formula, system, functional, remark, result
Pd_5/β-Si3N4(0001) (bare surface), lowest-energy structure lying parallel to the surface, r2SCAN+rVV10, "the surface is metastable, as it has a lower form", shortest Pd-Pd distance within the cluster 2.61 Å; shortest distance to a surface N atom 2.03 Å; net Bader charge on the cluster -0.57 e; net Hirshfeld spin moment on the cluster 0.0 μB; adhesion energy against the free cluster frozen in this shape (positive if bound) 16.39 eV
"cluster of 4 Pd atoms on pristine, unpassivated wurtzite ZnO(10-10)", lowest-energy structure lying parallel to the surface, r2SCAN+rVV10, the flat form isn't level, shortest Pd-Pd distance within the cluster 2.54 Å; shortest distance to a surface O atom 2.29 Å; net Bader charge on the cluster 0.21 e; net Hirshfeld spin moment on the cluster 1.8 μB; adhesion energy against the free cluster frozen in this shape (positive if bound) 4.66 eV
cluster of 6 Pd atoms on a single layer of 1T-HfS2, lowest-energy non-flat-lying structure, r2SCAN+rVV10, -, shortest Pd-Pd distance within the cluster 2.72 Å; shortest distance to a surface S atom 2.20 Å; net Bader charge on the cluster 0.02 e; net Hirshfeld spin moment on the cluster 0.0 μB; adhesion energy against the free cluster frozen in this shape (positive if bound) 10.14 eV
a 4-atom Pd cluster on bare TiC(100), lowest heaped or upright form, r2SCAN+rVV10, -, shortest Pd-Pd distance within the cluster 2.58 Å; shortest distance to a surface C atom 1.97 Å; net Bader charge on the cluster -0.73 e; net Hirshfeld spin moment on the cluster 0.0 μB; adhesion energy against the free cluster frozen in this shape (positive if bound) 7.65 eV